DFT results

According to rev-vdW-DF2, SiCl4 adsorbed on Si-terminated MnP-type RhSi(011) (axes b < a < c) has a Cl–Si bond length in the adsorbate of 2.04 Å.
According to rev-vdW-DF2, SiBr3Cl adsorbed on the Si-terminated NbSi2(10-12) surface has a Cl–Si bond length in the adsorbate of 2.04 Å and a max. Si-Br bond length (adsorbate) of 2.22 Å.
According to rev-vdW-DF2, SiHCl3(ads) on Ni(111) (remark: some starts fell apart, so it may be short-lived) has a Cl–Si bond length in the adsorbate of 2.05 Å and a Si–H bond length in the adsorbate of 1.48 Å.